rSCAN run on Li2NbSe2 in No. 115, (001) biaxial strain, ε = +0.8% finished: cell volume per atom = 20.6 Å3/atom
PBEsol run on B6Ba in No. 221 finished: formation energy = -0.42 eV per atom; vs lab value: formation enthalpy = -79.6 kcal/mol (298 K)
LDA run on Sc3AlN4 in Pm-3m finished: cell volume per atom = 10.3 Å3/atom
MEAM (force field) run on Fe7Nb6 mu phase, (0001) plane strained biaxially by +2%, remaining dimensions unchanged finished: strain energy = 13.94 meV atom⁻¹, direction-averaged in-plane stress σip (positive for tension) = 7.340 GPa